Ta4MoRh (space group P4/mmm) by r²SCAN → interband contribution to ε$_2$ at 3 eV 18, interband contribution to ε$_2$ at 5 eV 14
B2 ScAg (space group Pm-3m) by r²SCAN → interband contribution to ε$_2$ at 3 eV 8.0, interband contribution to ε$_2$ at 5 eV 5.4
MgNiAl$_9$ (space group P6$_3$/mmc) by r²SCAN → interband contribution to ε$_2$ at 0.5 eV 127, interband contribution to ε$_2$ at 0.75 eV 97, interband contribution to ε$_2$ at 1 eV 75, interband contribution to ε$_2$ at 1.25 eV 61, interband contribution to ε$_2$ at 1.5 eV 42, interband contribution to ε$_2$ at 2 eV 37
MgIr$_2$Si$_2$ (space group P4/nmm) by r²SCAN → interband contribution to ε$_2$ at 0.5 eV 35, interband contribution to ε$_2$ at 0.75 eV 30, interband contribution to ε$_2$ at 1 eV 25, interband contribution to ε$_2$ at 1.25 eV 26, interband contribution to ε$_2$ at 1.5 eV 29, interband contribution to ε$_2$ at 2 eV 25